With r2SCAN+rVV10, we obtain for Pb2Br3F (space group C2/m) a distance to the convex hull of 83 meV/atom, a cohesion energy of 3.31 eV per atom, a calculated density of 6.29 g/cm3 and a spin-orbit-corrected formation energy per atom of -1.285 eV per atom. Calculations on ZnCl6 (space group P-1) with r2SCAN with spin–orbit coupling yield a valence-band spin splitting of 0.00 meV, a linear spin-splitting coefficient for holes of 0.00 eV Å, a conduction band spin-splitting energy of 0.00 meV and a conduction band spin splitting parameter αc of 0.00 eV Å. With r²SCAN, we obtain for La3Mn4Sn4 (space group Immm) a product of resistivity and electron mean free path along the least favourable axis of 57.5 ×10⁻¹⁶ Ω m². Calculations on Mg4RuPtGe2 (space group P-6m2) with r²SCAN yield a density of states at the Fermi energy of 0.21 per eV per atom. Calculations on K3FeF6 (space group Fm-3m) with r2SCAN+U yield a dNN(Fe–F) of 1.93 angstrom and a dNN(K–F) of 2.46 angstrom. With r²SCAN, we obtain for Ti2Co4Ga3 (space group P-3m1) a 11 component of the elastic stiffness tensor in Voigt notation of 284 GPa, a 12 component of the elastic stiffness tensor in Voigt notation of 104 GPa, a 13 component of the elastic stiffness tensor in Voigt notation of 73.4 GPa, a 33 component of the elastic stiffness tensor in Voigt notation of 339 GPa, a 44 component of the elastic stiffness tensor in Voigt notation of 45.8 GPa and a 14 component of the elastic stiffness tensor in Voigt notation of 33.7 GPa. Calculations on AgSc2S4 (space group Fd-3m) with r²SCAN yield a density of states at the Fermi energy of 0.41 per eV per atom. With r²SCAN, we obtain for ScZn3 (space group Pnma) a bare plasma frequency ωpl of 3.90 eV, a root mean square (RMS) electron velocity on the Fermi surface of 4.75 ×10⁵ m/s, a bulk resistivity × electron mean free path of 16.4 ×10⁻¹⁶ Ω m², a lowest free-carrier plasma energy of 3.10 eV, a maximum plasma energy ħω_p of 4.54 eV and an electrical resistivity times electron mean free path (ρ·λ) for transport along the best axis of 12.3 ×10⁻¹⁶ Ω m².